Computed values

Al5PAs4 (R-3m), +1.2% uniaxial strain along [0001] by GFN1-xTB (tight binding) -> cell volume per atom 17 Å3/atom
Au2AlGaO4 (R-3m, no. 166) by MACE-MPA-0+D3(BJ) (machine-learned potential) -> cell volume per atom 12 Å3/atom